Within HSE06, a 2D form of monoclinic MnSn2O2Cl2 [C2/m, monoclinic] (thickness 1 layer) (remark: not the ground state) is found to have an E_vac − E_VBM of 6.27 eV.
Within AM05, a neutral Hg monovacancy in rhombohedral KNaHg2Br6 [R-3, rhombohedral] (40-site supercell, all Δμ = 0 relative to the elemental phases) (remark: doubtful: it includes the strain energy of another functional's geometry) is found to have a defect formation energy of 2.94 eV.